Computed values

Ir(111)/Pca2_1-ZrO2(111)/Ir(111) junction in short circuit, monodomain ferroelectric 6 cation layers thick, fcc Ir strained to be commensurate with it, sharp interfaces, zero of polarization at cubic fluorite
functional: TASK on r2SCAN+rVV10 geometries
remark: the same calculation in HSE06 missed its lab check
electron barrier Φe at the interface with negative bound polarization charge: 2.29 eV
φBn at the interface where P points from the film into the electrode: 2.49 eV
hole SBH at the interface on the tail side of the polarization vector: 2.80 eV
hole SBH at the interface on the head side of the polarization vector: 2.59 eV